Calculated properties

| formula | symmetry | functional | computed band gap with SOC [eV] |
|---|---|---|---|
| Nb3CrTe6 | P6322 | r2SCAN+rVV10 | 0.00 |
| Be2Pt2Sr | Fddd | r2SCAN | 0.00 |
| KYbAsO4 | R-3 | r2SCAN | 0.00 |
| Ta12O29 | C2/m | HSE06 | 0.00 |
| Y5Sb3S | P63/mcm | r2SCAN+rVV10 | 0.00 |
| Ir2ScB2 | I4/mmm | r2SCAN | 0.00 |
| Y5HfAs6 | C2/m | r2SCAN | 0.00 |
| BiPd3 | I4/mmm | r2SCAN | 0.00 |
| In2BaSb | P4mm | r2SCAN+rVV10 | 0.00 |
| InAuAs2 | C2/m | r2SCAN | 0.00 |
| Sn3Ni12Nb | P4/mmm | r2SCAN | 0.00 |
| Sb3AsTe3 | R-3m | HSE06 | 0.07 |